Calculated properties

With r2SCAN meta-GGA, we obtain for DyPaO4 in I4_1/amd (temperature: 300) a lattice thermal conductivity κL in the c direction at 300 K from the phonon BTE with the r2SCAN functional of 10.07 W m⁻¹ K⁻¹. Calculations on chalcopyrite CuAlS2 in I-42d (temperature: 300) with r2SCAN meta-GGA yield a lattice thermal conductivity κL in the c direction at 300 K from the phonon BTE with the r2SCAN functional of 6.94 W m⁻¹ K⁻¹. With r2SCAN+rVV10, we obtain for Mg3Te2Se in Cmc21 (temperature: 300) a lattice thermal conductivity κL in the c direction at 300 K from the phonon BTE with the r2SCAN functional of 8.78 W m⁻¹ K⁻¹. With r2SCAN+rVV10, we obtain for IrPSe4 in P2/m (temperature: 300) a lattice thermal conductivity κL in the c direction at 300 K from the phonon BTE with the r2SCAN functional of 23.01 W m⁻¹ K⁻¹.